Calculated properties

Compound; Symmetry; Case; Method; Remark; Result
amorphous Si3N4 with surface densities of 4.3 NH2 and 4.3 NH per nm²; -; "reaction N-H* + HfCp(NMe2)3 → N-Hf(C5H5)(NMe2)2* + HNMe2 (HfCp(NMe2)3 = (cyclopentadienyl)tris(dimethylamido)hafnium) at a full inhibitor layer of butyltrihydroxysilane (bound by Si(nBu)(OH)3 + NH2* → SiC4H11O3* + NH3; 3.4 per nm²), less one molecule per cell,, 1.16 nm² cell, gas at 10 Pa"; transition-state theory on rev-vdW-DF2//r²SCAN+rVV10; "not checked against measurements; an unconfirmed saddle; its edge-sharing tetrahedra may be unusually reactive; one patch of a glass that a learned potential made; the reference layer relaxed to a lower form; the slab has a lower form; with estimated vibrations"; base-10 logarithm of the unimolecular rate constant from the adsorbed state in s⁻¹ at 250 °C -11.9
amorphous InGaZnO4 quenched at 3 K/ps; -; O atom (bonded to 1 In, 1 Ga and 1 Zn at 1.80 to 2.16 Å), defect-free, quenched sample 2; r²SCAN; "such values missed their lab check; a learned potential made the glass"; "oxygen-17 quadrupolar coupling C_Q 4.94 MHz; asymmetry ηQ of the quadrupole coupling tensor 0.32"
wurtzite gallium(III) nitride; P63mc; Co_i defect, charge +2, spin 3/2, about C3v symmetry, nucleus: N with 4 Ga at 2.00 to 2.09 Å and 1 Co at 2.04 Å, 2.04 Å from the atom with the most spin, mean of 3 alike; HSE; -; "isotropic ¹⁴N hfcc 6.44 MHz; b(¹⁴N) in A∥ = a + 2b 0.93 MHz; atomic spin population (Voronoi partitioning) 0.077 electrons; site-projected net spin of s character (PAW sphere) 0.007 electrons; Np↑ − Np↓ in the atom's PAW sphere 0.050 electrons"
hydroxylated α-Al2O3(0001), with 15.3 bridging OH per nm²; -; band of the antisymmetric C-H stretch of CH3 bonded to C (4 modes per cell) at the reacting site after the step O-H* + Hf(MeCp)2Me(OMe) → O-Hf(MeCp)2(OMe)* + CH4, 1.4 nm² cell; r²SCAN+rVV10; "such values missed their lab check in r2SCAN+rVV10; the product may have lower forms"; "intensity-weighted centroid of the harmonic frequencies 3061 cm-1; band position with Morse anharmonic correction 2930 cm-1; harmonic wavenumber ν̃ of the deuterated analogue (D instead of H) 2266 cm-1"
dissociation of adsorbed CH3CHCH2 into adsorbed CH2CHCH2 and H on Cu(111); -; -; harmonic transition-state theory on RPBE//rev-vdW-DF2; -; "log10 of the reverse rate constant in s⁻¹ at 300 °C, per site at unit coverages 7.2; log10 of the fraction of gas-phase collisions with the surface that lead to reaction at 300 °C -17.0"
gaseous RuF2(CO)2; -; name: dicarbonyldifluororuthenium; ωB97M-V//ωB97X-D3(BJ); a ground state's spin is unsure; "Ru(4d) character of the hole left by vertical ionisation 50 %; F(2p) character of the hole left by vertical ionisation 31 %; O(2p) character of the hole left by vertical ionisation 10 %; C(2p) character of the hole left by vertical ionisation 6 %; √⟨r²⟩ of the orbital emptied upon vertical ionization 1.7 Å"
vacant O site near the boundary between Al2O3 and Al0.25Ga0.75N(0001); -; 0.8 Å into the amorphous Al2O3 from interface 1, the Ga face, (0001), of Al0.25Ga0.75N against Al2O3, at a site bonded to 2 Al + 1 Ga, Fermi level at the VBM of Al0.25Ga0.75N, against O2 molecules; HISS; "one site in one model; not checked against measurements"; "ΔEf, charge state +1 2.88 eV; ΔEf, charge state 0 5.73 eV"
gaseous WHCl5⁻; -; doublet, anion of: pentachlorohydridotungsten; ωB97X-D3(BJ); -; "lowest Hirshfeld spin population on a single Cl atom 0.01; maximum Hirshfeld spin population on a single Cl atom 0.07"
Hf3As2; Pnma; r2SCAN structure, axes b < c < a; r²SCAN + Boltzmann transport with a constant mean free path; this method missed its lab check; "Hall carrier density at 295 K from the absolute value of the average Hall coefficient 0.718 ×10²² cm⁻³; Hall mobility per nanometre of carrier mean free path (T = 295 K) 2.66 cm²/(V s)"
substitutional Cl on the Al site at the RuAl(110)/Ti(0001) coincidence interface; -; one solute atom per 1.26 nm², matched at 10:18 surface cells, rotated by 5.3°, Ti strained by -2.2% and -4.2%; r²SCAN; "this method missed its lab check; an idealized interface, with no sites tried inside the Ti; the conductor would break within itself first"; "Rice-Wang strengthening energy per solute atom (positive = strengthening, negative = embrittling), solute remaining on the RuAl surface -2.53 eV; solute effect on work of separation, ΔW_sep per unit area, solute on the RuAl cleavage surface -0.32 J m-2"
amorphous SiO2 surface with an OH density of 4.1 nm⁻²; -; "(cyclopentadienyl)tris(dimethylamido)hafnium adsorbed on a full inhibitor layer of pivalic acid (bound by tBuCOOH + OH* → C5H9O2* + H2O; 2.8 per nm²), 1.45 nm² cell, gas at 10 Pa"; transition-state theory on rev-vdW-DF2//r²SCAN+rVV10; "not checked against measurements; one patch of a glass that a learned potential made; the slab has a lower form; with estimated vibrations"; log10 of the equilibrium fractional coverage by the intact molecule at 250 °C, ignoring reactions -8.1
gaseous InCl2(NMe2)⁻; -; doublet, anion of: dichloro(dimethylamido)indium; ωB97X-D3(BJ); -; "charge on the In atom from Hirshfeld population analysis (HPA) 0.26 e; Hirshfeld atomic charge of each Cl -0.43 e; partial charge of the N(CH₃)₂ ligand by Hirshfeld partitioning -0.40 e; Hirshfeld spin population ρ_spin(In) 0.65; Hirshfeld ρs per Cl atom 0.09; Hirshfeld spin on the dimethylamide ligand 0.18"
ligand-exchange pathway from VOCl3 + BH3 to VH(O)Cl2 + BH2Cl in the gas phase; -; -; CCSD(T)//ωB97X-D3(BJ); not checked against measurements; ΔrH(298 K) 33.4 kJ mol⁻¹
bilayer of WSSe (Se-W-S from the bottom) on MoSSe (Se-Mo-S from the bottom) sliding from AbA BaB to AbA CbC stacking; -; sites lettered from the bottom, anions in capitals, strained to a common lattice; DFT-LDA; "not checked against measurements; the LDA lacks long-range dispersion"; interlayer binding energy for AbA BaB stacking 13.62 meV/Å^2
P at the (11-21)[1-100] symmetric tilt grain boundary in hcp Ru; -; substituting on the most open Ru site, one solute atom per 0.84 nm²; r²SCAN; this method missed its lab check; solute segregation energy, referenced to a substitutional site in bulk Ru (negative values favour segregation) -1.16 eV
CHCHCCCH adsorbed on Si-terminated IrSi(011) (axes b < a < c); -; -; rev-vdW-DF2; this method missed its lab check; ΔE_form (ref. CH4(g) and H2(g)) 6.21 eV
gas-phase reaction Ca(acnac)2 → Ca(acnac) + acnac; -; acnac: 4-methylamino-3-penten-2-onato; a collision-limit estimate on ωB97M-V//PBE0-D3(BJ); not checked against measurements; "upper limit of log10 k∞ (k∞ in s⁻¹) at 200 °C -32.0; upper limit of log10 k∞ (k∞ in s⁻¹) at 300 °C -22.9; upper limit of log10 k∞ (k∞ in s⁻¹) at 400 °C -16.5"
a-C:H (36 at.% H, C96H54); -; one CO molecule, at one cell's bottleneck, centred 1.78 Å from the nearest atom of the undisturbed glass, closest contact C to H 1.85 Å; r²SCAN+rVV10; "the glass is a bond-switching model; for the intact gas, which may also react with the glass; a lower path may be missing"; "distance covered in the barrier-crossing hop 4.8 Å; maximum displacement of any glass atom between the initial and final states of the hop 0.7 Å; energy barrier for that single jump from its higher-energy side at coarser settings 0.70 eV; hopping barrier for that one jump from its deeper minimum, using coarser settings 0.72 eV"
freestanding monolayer 2H-WSe2 with CN at the Se site; -; -; HSE; -; "ground-state charge for electron chemical potential at midgap 0.00 e; stable charge state, max. 1 e; minimum stable defect charge q_min -1 e"
zinc-blende Si0.5Ge0.5; F-43m; nearest-neighbor B_Si–V_Si pair, an ordered alloy, charge 0, spin 1/2, about Cs symmetry, nucleus: Si with 4 Ge at 2.40 to 2.41 Å, 2.41 Å from the atom with the most spin, mean of 2 alike; r²SCAN on HSE06 geometries; -; atomic spin population (Voronoi partitioning) 0.042 electrons
4H-carborundum; -; H_i defect, 4H polytype, charge 0, spin 1/2, about C3v symmetry, nucleus: Si with 4 C at 1.88 to 1.89 Å, 3.95 Å from the atom with the most spin, mean of 3 alike; r²SCAN on HSE06 geometries; "this charge is never the stable one; the isotropic part lacks core polarization"; "²⁹Si isotropic hyperfine coupling constant -32.1 MHz; ²⁹Si dipolar hyperfine coupling T (A∥ = a_iso + 2T) -3.51 MHz"
amorphous In-Ga-Zn oxide (In:Ga:Zn = 5:1:6); -; "O atom (bonded to 1 In, 2 Ga and 1 Zn; 3.00 Å from the defect) at interstitial H (charge -1; as H on metal; nearest metals Ga at 1.6 Å, Ga at 2.4 Å, Zn at 2.4 Å, Zn at 2.9 Å and In at 3.2 Å)"; LAK on r²SCAN geometries; "such values missed their lab check; a learned potential made the glass; usually not the lowest form at this charge"; oxygen-17 quadrupolar coupling C_Q 2.50 MHz
amorphous In-Ga-Zn-O (In:Ga:Zn = 1:1:2); -; "O atom (bonded to 2 In, 1 Ga and 1 Zn; 3.85 Å from the defect) at interstitial H (charge -1; as H on metal; nearest metals Zn at 1.7 Å, Ga at 1.7 Å, Zn at 2.9 Å, Zn at 3.0 Å and In at 3.3 Å)"; HSE06 on r²SCAN geometries; "such values missed their lab check; a learned potential made the glass; usually not the lowest form at this charge; includes a lasting rearrangement of the glass"; oxygen-17 quadrupolar coupling C_Q 3.08 MHz
Mo(NH)I3* dissociation to Mo(NH)I2* and I* on the Mo/N termination of β-Mo2N(001); -; -; RPBE//rev-vdW-DF2; "this method puts whole depositions too far uphill; the program warned about an electronic state"; reaction energy for separately adsorbed reactants and products -0.51 eV
gas-phase dissociative electron attachment e⁻ + Htfac → CF3C(OH)CHCO⁻ (rearranged) + CH3; -; parent molecule: trifluoroacetylacetone (enol); PBE0-D3(BJ)//ωB97X-D3(BJ); not checked against measurements; 0 K thermochemical limit for the reaction 0.33 eV
the reaction CH3C* → CH2C* + H* on Si-terminated CoSi2(111); -; -; r²SCAN+rVV10//rev-vdW-DF2; the same calculation in rev-vdW-DF2 missed its lab check; barrier height from the adsorbed reactant to the transition state 0.96 eV
elementary step AlHI* → AlH* + I* at the Al/Ir-terminated (110) surface of IrAl; -; -; harmonic transition-state theory on r²SCAN+rVV10//rev-vdW-DF2; "the same calculation in rev-vdW-DF2 missed its lab check on barriers; a bond is so stretched that an adsorbate may be little more than its pieces; the barrier may be far too high, as the path may not begin at the reactant's lowest pose; DFT didn't follow the whole path; the saddle is mainly another motion than the bond's breaking"; "log10 kf(200 °C) in s⁻¹ 2.7; log10 kf(300 °C) in s⁻¹ 4.4; log10 kf(400 °C) in s⁻¹ 5.6"
aqueous-phase ligand substitution [Zn(H2O)6]²⁺ + C3H6NO2⁻ → [Zn(C3H6NO2)(H2O)4]⁺ + 2 H2O; -; ligand, in any protonation state: L-alaninate; ωB97M-V/C-PCM//B3LYP-D4 with no outer waters; the same calculation in ωB97M-V/SMD missed its lab check; log10 of the stability constant at 25 °C 16.6
reaction Al(iPr-amd)(CH3)* → Al(CH3)* + iPr-amd* on Al-terminated θ-CuAl2(001); -; iPr-amd: N,N'-diisopropylacetamidinate; harmonic transition-state theory on rev-vdW-DF2; "this method missed its lab check on barriers; the saddle has no imaginary mode on a rigid slab"; "log10 kf(200 °C) in s⁻¹ 2.7; log10 kf(300 °C) in s⁻¹ 4.4; log10 kf(400 °C) in s⁻¹ 5.7; log10 of the reverse rate constant in s⁻¹ at 300 °C, per site at unit coverages 2.6"
the third intermediate in the aqueous cleavage of the Si-N bond of Si(CH3)(NH2)2-NHSiH3 (a cluster model of SiCN) by HF with H3O⁺; -; "3 further explicit waters, etchant at 1 mol/L, its parts already together, associative path; at this point: adduct"; B3LYP-D4/C-PCM; -; "d(Si–N) for the bond to the leaving group 2.004 Å; silicon–fluorine distance in the new bond 1.654 Å; bond angle between the newly attached and departing groups 86 deg"
TiSi2; Cmcm; Al on Si's site, the 4c Si site whose nearest neighbor is Si at 2.51 Å; RPBE; not checked against measurements; "relative formation energy of Al (most stable site = 0) under extreme Ti-rich conditions, at which a native defect forms at no energy cost 0.00 eV; relative formation energy of Al (most stable site = 0) under extreme Si-rich conditions, at which a native defect forms at no energy cost 0.00 eV; E_f − E_f,min for Al sites at mid-range chemical potentials 0.00 eV"
OH-terminated amorphous HfO2 (6.7 OH nm⁻²); -; C atom (bonded to 3 F and C) of intact adsorbed CF3COOH, coverage 0.84 per nm²; HSE06 ΔSCF on r²SCAN+rVV10 geometries; "not checked against measurements; one small patch, and a learned potential made the glass; at best metastable, as a reacted form is lower; a bond of the surface opens"; C 1s binding energy shift relative to C bonded to 3 F and C in gas-phase CF3COOH -2.48 eV